Calculated properties

[B2GP-PLYP-D3(BJ)//ωB97X-D3(BJ)] the gas-phase dissociative electron attachment e⁻ + Ga(vinyl)2 → Ga(vinyl) + C2H3⁻ (remark: not checked against measurements): thermochemical threshold energy at 0 K = 1.19 eV
[PBE0-D3(BJ)//ωB97X-D3(BJ)] gas-phase dissociative electron attachment e⁻ + SiMe3(iPr) → SiMe3⁻ + iPr (remark: not checked against measurements): thermochemical threshold energy at 0 K = 2.68 eV
[r2SCAN-D4//ωB97X-D3(BJ)] gas-phase dissociative ionization e⁻ + RhCp → Rh⁺ + Cp + 2 e⁻ (remark: not checked against measurements; an atom's spin-orbit lowering may be too small): thermochemical threshold energy at 0 K = 10.82 eV
[CCSD(T)//ωB97X-D3(BJ)] appearance of Br⁺ from gaseous NbOBr₃ under electron impact (co-products: NbOBr₂ + 2 e⁻) (remark: not checked against measurements; some of this molecule's thresholds have a large triples correction): thermochemical threshold energy at 0 K = 15.46 eV
[B2GP-PLYP-D3(BJ)//ωB97X-D3(BJ)] gas-phase dissociative ionization e⁻ + EtSH → CH2SH⁺ + CH3 + 2 e⁻, parent molecule: ethanethiol (remark: not checked against measurements): thermochemical threshold energy at 0 K = 10.97 eV
[ωB97M-V//ωB97X-D3(BJ)] I⁻ + V channel in DEA to gaseous VI (remark: not checked against measurements; a ground state's spin is unsure): thermochemical threshold energy at 0 K = -0.03 eV
[ωB97M-V//ωB97X-D3(BJ)] the gas-phase dissociative electron attachment e⁻ + AlBr3(NCMe) → AlBr2(NCMe) + Br⁻, NCMe: acetonitrile (remark: not checked against measurements): thermochemical threshold energy at 0 K = 1.33 eV
[B2GP-PLYP-D3(BJ)//ωB97X-D3(BJ)] gas-phase dissociative ionization e⁻ + VEtCl3 → VEtCl2 + Cl⁺ + 2 e⁻ (remark: not checked against measurements; spin-contaminated): thermochemical threshold energy at 0 K = 16.22 eV
[CCSD(T)//ωB97X-D3(BJ)] the gas-phase dissociative electron attachment e⁻ + SeH(CF3) → SeH⁻ + CF3 (remark: not checked against measurements): thermochemical threshold energy at 0 K = 0.59 eV
[PBE0-D3(BJ)//ωB97X-D3(BJ)] the gas-phase dissociative ionization e⁻ + NiOF → NiF⁺ + O + 2 e⁻ (remark: not checked against measurements): thermochemical threshold energy at 0 K = 13.08 eV
[PBE0-D3(BJ)//ωB97X-D3(BJ)] gas-phase ion-pair formation e⁻ + BCl2(OSiMe3) → BCl(OSiMe3)⁺ + Cl⁻ + e⁻ (remark: not checked against measurements): thermochemical threshold energy at 0 K = 7.53 eV
[PBE0-D3(BJ)//ωB97X-D3(BJ)] the gas-phase dissociative ionization e⁻ + InMe2(NHMe) → InMe2 + NHMe⁺ (rearranged) + 2 e⁻ (remark: not checked against measurements): thermochemical threshold energy at 0 K = 8.88 eV